Task: estimate the PBE result for NaBiS2 in C2/c.
Answer: volume per atom 24.6 Å³ per atom